First-principles data

CF/In2Se3-down van der Waals heterostructure by r2SCAN+rVV10 -> interlayer adhesion energy 11.8 meV/Å², interfacial distance 3.08 Å, interface dipole -0.0285 eV